Computed values

initially bare rutile SnO2(110), after replacing 7.0 O per nm² by 2 Cl each, 1.29 nm² cell by r2SCAN+rVV10 (remark: a rebuilt layer, which a real surface needn't reach; sensitive to the slab's thickness) -> ⟨q_Bader⟩ before modification, lifted surface Sn bonded to 5 added Cl 2.57 e, mean Bader charge of lifted surface Sn bonded to 5 Cl from the added atoms, after modification 2.08 e